{"compound": "gaseous Zr(NCO)(NMe2)3", "system": "name: tris(dimethylamido)(isocyanato)zirconium", "method": "ωB97M-V//ωB97X-D3(BJ)", "Zr 4d AO contribution to the excess-electron MO (optimized anion) [%]": 81, "Zr 5s AO contribution to the excess-electron MO (optimized anion) [%]": 8, "C 2p AO contribution to the excess-electron MO (optimized anion) [%]": 4, "excess-electron orbital RMS radius (optimised anion) [angstrom]": 1.8}